First-principles data

According to r²SCAN, Fe$_7$Co in #229 has a Re ε$_r$ at 633 nm wavelength of -0.76 and an imaginary relative permittivity (2nk) at 633 nm of 18.
At the r2SCAN+rVV10 level, La$_4$RhPS$_2$ in #10 shows a lanthanum 5d occupation number per atom of 1.9, an occupied La 5d band center relative to the Fermi level of -2.90 eV, a lanthanum 4f occupation number per atom of 0.2, an occupied La 4f band center relative to the Fermi level of -2.38 eV, a rhodium 4d occupation number per atom of 8.4 and an occupied Rh 4d band center relative to the Fermi level of -2.52 eV.